First-principles data

formula & space group & functional & result \\
\hline
Cd$_{4}$SiSe$_{6}$ & Cc & r2SCAN+rVV10 & formation energy -0.68 eV per atom \\
Rb$_{4}$RuH$_{6}$ & R-3c & HSE & calculated band gap 1.66 eV \\
GdI$_{2}$ & R3m & r2SCAN+rVV10 & formation energy -1.53 eV per atom \\
Ba$_{2}$Rh$_{2}$Sb & C2/c & r2SCAN+rVV10 & states at the Fermi level 0.20 per eV per atom \\
Ba$_{4}$Sn$_{3}$O$_{10}$ & Cmce & r2SCAN shifted to the HSE06 gap & onset of direct absorption at 1 per μm 4.89 eV; calculated onset above band gap 0.24 eV; onset of direct absorption at 10 per μm 5.61 eV; direct absorption at 589 nm 0.00 per μm; efficiency of an ideal solar cell 0.5 μm thick by direct absorption 0.0 % \\
ordered Ba$_{0.8}$Ca$_{0.2}$Po & R-3m & r2SCAN+rVV10 & formation energy -1.80 eV per atom \\
Ni3Ge2O5(OH)4 & P31m & r2SCAN+U+rVV10 & mean electron effective mass 0.47 electron masses \\
HfMoO$_{4}$ & C2/m & r2SCAN+U & electron mass (at 36° from the normal to the ab plane) 1.4 m_e; electron mass (along b) 3.3 m_e; electron mass (at 36° from a) 10 m_e \\